AlN (space group P63mc) doped with 1.3×10²¹ cm⁻³ Te (2.78% of the N sublattice), periodic array of neutral dopants, at the undoped r2SCAN lattice, site symmetry m, no spin-orbit coupling
functional: HSE06 on r2SCAN geometries
remark: not checked against measurements
theoretical energy gap of the pure host crystal: 5.582 eV
theoretical occupied–unoccupied gap of the doped cell on the sampled k-grid: 1.427 eV

C2/m β-Ga2O3 with 4.17% Pb-for-Ga substitution (1.6×10²¹ dopants per cm³), periodic array of neutral dopants, site beside 6 O, at the undoped r2SCAN lattice, site symmetry m, no spin-orbit coupling
functional: HSE06 on r2SCAN geometries
remark: not checked against measurements
theoretical energy gap of the pure host crystal: 4.149 eV

AlAs (F-43m) with Sn on 6.25% of the Al sites (1.4×10²¹ cm⁻³), periodic array of neutral dopants, at the undoped r2SCAN lattice, no spin-orbit coupling
functional: HSE06 on r2SCAN geometries
remark: not checked against measurements
theoretical energy gap of the pure host crystal: 2.085 eV

O-doped AlAs (F-43m, 6.25% of As sites substituted, 1.4×10²¹ cm⁻³), periodic array of neutral dopants, at the undoped r2SCAN lattice, site symmetry 3m, no spin-orbit coupling
functional: HSE06 on r2SCAN geometries
remark: not checked against measurements
theoretical energy gap of the pure host crystal: 2.085 eV